DFT results

At the r²SCAN level, a Ga atom (bonded to 4 O; 3.01 Å from the defect) at interstitial H (charge -1; as H on metal; nearest metals Ga at 1.6 Å, Ga at 2.1 Å, Ga at 2.5 Å, Ga at 3.0 Å and Ga at 3.7 Å) in amorphous Ga-Zn-O with Ga:Zn = 5:1 (remark: not checked against measurements; a learned potential made the glass; usually not the lowest form at this charge; includes a lasting rearrangement of the glass; without the cell's charged background, about 0.2 eV higher per unit of positive charge; with the core hole its sign may differ) shows an initial-state Ga 1s binding energy relative to the average for gallium in the defect-free film of -0.48 eV and a Ga 1s binding energy shift without final-state effects, relative to the same atom in the absence of the defect of 0.06 eV. According to r²SCAN, a Ga atom (with a share of the trapped electrons; neighbours O at 1.89, 1.90 and 1.91 Å; nearest metal In at 2.66 Å; 1.63 Å from the defect) at an O vacancy holding one H (charge -1; as H on metal; the missing O was bonded to 1 In, 1 Ga and 2 Zn; nearest metals In at 1.6 Å, Ga at 1.6 Å, Zn at 2.5 Å, Ga at 2.9 Å and Zn at 2.9 Å) in amorphous In-Ga-Zn oxide (In:Ga:Zn = 1:1:2) (remark: not checked against measurements; a learned potential made the glass; metals trap two of the electrons, and in HSE06 such forms are almost never as stable as charge +1; without the cell's charged background, about 0.2 eV higher per unit of positive charge; with the core hole its sign may differ) has an initial-state Ga 1s binding energy relative to the average for gallium in the defect-free film of 0.01 eV and a Ga 1s binding energy shift without final-state effects, relative to the same atom in the absence of the defect of 0.00 eV. According to r²SCAN, a Ga atom (bonded to 4 O; to 5 O without the defect; 2.13 Å from the defect) at an O vacancy (charge 0; the missing O was bonded to 3 Ga; nearest metals Ga at 1.5 Å, Ga at 2.0 Å, Ga at 2.1 Å, In at 3.5 Å and Ga at 3.7 Å) in amorphous In-Ga oxide (In:Ga = 1:5) (remark: not checked against measurements; a learned potential made the glass; with the core hole its sign may differ) has an initial-state Ga 1s binding energy relative to the average for gallium in the defect-free film of 0.46 eV and a Ga 1s binding energy shift without final-state effects, relative to the same atom in the absence of the defect of 0.41 eV. At the r²SCAN level, a Ga atom (bonded to 4 O and 1 H; to 5 O without the defect; 2.08 Å from the defect) at an O vacancy with one H 3.0 Å away (charge +1; as H on metal; the missing O was bonded to 2 In and 2 Ga; the metals nearest to the vacant site are In at 2.2 Å, Ga at 2.4 Å, Ga at 2.4 Å, In at 2.8 Å and Ga at 3.4 Å) in amorphous In-Ga-O with In:Ga = 1:1 (remark: not checked against measurements; a learned potential made the glass; without the cell's charged background, about 0.2 eV higher per unit of positive charge; with the core hole its sign may differ) shows an initial-state Ga 1s binding energy relative to the average for gallium in the defect-free film of 0.29 eV and a Ga 1s binding energy shift without final-state effects, relative to the same atom in the absence of the defect of -0.02 eV. At the r²SCAN level, a Ga atom (bonded to 4 O; 3.57 Å from the defect) at interstitial H (charge -1; as H on metal; nearest metals In at 1.8 Å, Zn at 1.9 Å, Zn at 2.5 Å, Zn at 3.0 Å and Zn at 3.0 Å) in a-In–Ga–Zn–O with cation ratio In:Ga:Zn = 1:3:6 (remark: not checked against measurements; a learned potential made the glass; usually not the lowest form at this charge; without the cell's charged background, about 0.2 eV higher per unit of positive charge; with the core hole its sign may differ) shows an initial-state Ga 1s binding energy relative to the average for gallium in the defect-free film of -0.08 eV and a Ga 1s binding energy shift without final-state effects, relative to the same atom in the absence of the defect of -0.11 eV. At the r²SCAN level, a Ga atom (bonded to 5 O; to 4 O without the defect; 3.81 Å from the defect) at an O vacancy holding two H (charge 0; as two H on metals; the missing O was bonded to 3 Ga; nearest metals Ga at 1.7 Å, Ga at 2.1 Å, Ga at 2.9 Å, Ga at 3.2 Å and Ga at 3.5 Å) in Ga2O3 (amorphous) (remark: not checked against measurements; a learned potential made the glass; with the core hole its sign may differ) shows an initial-state Ga 1s binding energy relative to the average for gallium in the defect-free film of 0.32 eV and a Ga 1s binding energy shift without final-state effects, relative to the same atom in the absence of the defect of 0.25 eV. At the r²SCAN level, a Ga atom (bonded to 4 O; 2.78 Å from the defect) at interstitial H (charge -1; as a hydroxyl; nearest metals Ga at 2.5 Å, Zn at 2.6 Å, Zn at 2.7 Å, Zn at 2.8 Å and Ga at 2.8 Å) in amorphous Ga-Zn-O with Ga:Zn = 1:2 (remark: not checked against measurements; a learned potential made the glass; metals trap two of the electrons, and in HSE06 such forms are almost never as stable as charge +1; without the cell's charged background, about 0.2 eV higher per unit of positive charge; with the core hole its sign may differ) shows an initial-state Ga 1s binding energy relative to the average for gallium in the defect-free film of -0.09 eV and a Ga 1s binding energy shift without final-state effects, relative to the same atom in the absence of the defect of -0.16 eV. At the r²SCAN level, a Ga atom (bonded to 4 O; 3.28 Å from the defect) at an O vacancy (charge 0; the missing O was bonded to 1 Ga and 2 Zn; nearest metals Ga at 1.5 Å, Zn at 1.8 Å, Zn at 2.1 Å, Ga at 2.8 Å and Ga at 3.3 Å) in amorphous Ga-Zn-O with Ga:Zn = 1:1 (remark: not checked against measurements; a learned potential made the glass; with the core hole its sign may differ) shows an initial-state Ga 1s binding energy relative to the average for gallium in the defect-free film of 0.05 eV and a Ga 1s binding energy shift without final-state effects, relative to the same atom in the absence of the defect of 0.03 eV. At the r²SCAN level, a Ga atom (bonded to 4 O; 3.60 Å from the defect) at an O vacancy with one H 3.0 Å away (charge -1; as H on metal; the missing O was bonded to 2 Ga and 2 Zn; the metals nearest to the vacant site are Ga at 1.1 Å, Ga at 1.7 Å, Zn at 2.5 Å, Ga at 3.2 Å and Zn at 3.4 Å) in amorphous Ga-Zn-O with Ga:Zn = 2:1 (remark: not checked against measurements; a learned potential made the glass; metals trap two of the electrons; includes a lasting rearrangement of the glass; without the cell's charged background, about 0.2 eV higher per unit of positive charge; with the core hole its sign may differ) shows an initial-state Ga 1s binding energy relative to the average for gallium in the defect-free film of 0.11 eV and a Ga 1s binding energy shift without final-state effects, relative to the same atom in the absence of the defect of -0.03 eV. According to r²SCAN, a Ga atom (bonded to 4 O; to 5 O without the defect; 2.36 Å from the defect) at an O vacancy (charge 0; the missing O was bonded to 2 In and 2 Ga; nearest metals In at 1.9 Å, Ga at 1.9 Å, Ga at 2.4 Å, In at 2.4 Å and In at 3.6 Å) in amorphous In-Ga-Zn oxide (In:Ga:Zn = 2:3:1) (remark: not checked against measurements; a learned potential made the glass; with the core hole its sign may differ) has an initial-state Ga 1s binding energy relative to the average for gallium in the defect-free film of 0.25 eV and a Ga 1s binding energy shift without final-state effects, relative to the same atom in the absence of the defect of -0.15 eV.